Simulation summary

hexagonal Y2Ca2CAs2 [P-6m2] | DFT-PBEsol | average DOS within approximately ±0.4 eV of the Fermi level: 0.182 states/eV per atom